DFT results

compound  symmetry  case  method  remark  result
Ti2Sn  P63/mmc  -3% biaxial strain in the (0001) plane  PET-OMat-S (machine-learned potential)  -  frequency of the lowest Γ-point optical mode (negative values denote imaginary frequencies) -53.33 cm^-1
orthorhombic Cd₄ZnSe₂Te₃  #44  -  AM05  -  computed E_g (direct) 0.624 eV
tetragonal LuCoIrGe₂  #119  +1.5% biaxial strain in the (001) plane  hybrid DFT (HSE06)  -  atomic volume 16.5 Å³ per atom
monoclinic Pb₄ZnCuO₆  #12  -  SevenNet-l3i5 (machine-learned potential)  doubtful: it relaxed to a cell whose proportions differ from the given one's by over 8%  frequency of the lowest Γ-point optical mode (negative values denote imaginary frequencies) -179.3 cm^-1
rhombohedral ordered Sn₀.₅Ge₂.₅C  #160  -  DFT (PBEsol)  without LO-TO splitting  top zone-centre optical mode 874 cm^-1
rhombohedral Pb₂Se₃  #166  -  SCAN  -  computed band gap E_g 0.00 eV
orthorhombic BaPtO₃ (barium platinate)  #63  on the lattice of SrPtO3  DD-RSH-CAM  -  computed band gap E_g 3.21 eV
Ti6GeSi  P-6m2  -  r²SCAN+SOC  -  average DOS within approximately ±0.2 eV of the Fermi level 0.829 states/eV per atom